According to DFT-HSE06, neutral antisite aluminum on the cobalt sublattice (14-fold site) in AlCoFe in P3m1 (36-atom simulation cell, with respect to the elemental phases) (remark: doubtful: it includes the strain energy of another functional's geometry) has an E_form of -0.26 eV.
At the DFT-r2SCAN level, a neutral vacancy on the hafnium sublattice in RhCrHf2 in P4/mmm (32-atom simulation cell, with respect to the elemental phases) shows an E_form of 3.16 eV.
According to DFT-PBEsol, neutral antisite scandium on the rhodium sublattice in Zn4RhSc in F-43m (24-atom simulation cell, with respect to the elemental phases) has an E_form of 1.83 eV.
According to DFT (LDA), a neutral vacancy on the aluminum sublattice (site 2 of 4) in Al2BP3 in Cm (72-atom simulation cell, with respect to the elemental phases) (remark: doubtful: it includes the strain energy of another functional's geometry) has an E_form of 3.95 eV.
According to optB86b-vdW, a neutral vacancy on the nickel sublattice in NiMo7 in Im-3m (Mo-rich environment, 32 atoms per supercell) (remark: doubtful: it includes the strain energy of another functional's geometry) has an E_form of 3.08 eV.
At the PET-OMAD-S (machine-learned potential) level, a neutral vacancy on the magnesium sublattice (14-fold site) in PdMg2 in I4_1/amd (Mg-rich environment, 48 atoms per supercell) shows an E_form of 1.66 eV.
At the DFT-r2SCAN level, a neutral vacancy on the oxygen sublattice (next to 1 Ni and 2 Pt) in Pt3NiCaO8 in R-3m (26-atom simulation cell, with respect to the elemental phases) shows an E_form of 2.78 eV.
At the DFT (LDA) level, a neutral vacancy on the oxygen sublattice (site 5 of 7) in Zn5Mg2O7 in Cm (28-atom simulation cell, with respect to the elemental phases) (remark: doubtful: it includes the strain energy of another functional's geometry) shows an E_form of 4.62 eV.
At the HSE06+D3(BJ) level, neutral interstitial copper in CuI2O6 in P2_1/m (36-atom simulation cell, with respect to the elemental phases) (remark: doubtful: it includes the strain energy of another functional's geometry) shows an E_form of 1.81 eV.
At the DFT-HSE06 level, a neutral vacancy on the silicon sublattice (site 2 of 5) in SnSi5CGe5 in Pmm2 (48-atom simulation cell, with respect to the elemental phases) (remark: doubtful: it includes the strain energy of another functional's geometry) shows an E_form of 2.86 eV.
At the DFT-r2SCAN level, a neutral vacancy on the tantalum sublattice (site 3 of 3) in MoTa3 in P-1 (Ta-rich environment, 32 atoms per supercell) shows an E_form of 3.40 eV.
At the optB88-vdW level, a neutral vacancy on the thorium sublattice (6-fold site) in trithorium tetranitride (Th3N4) in R-3m (N-rich environment, 28 atoms per supercell) (remark: doubtful: it includes the strain energy of another functional's geometry) shows an E_form of 5.45 eV.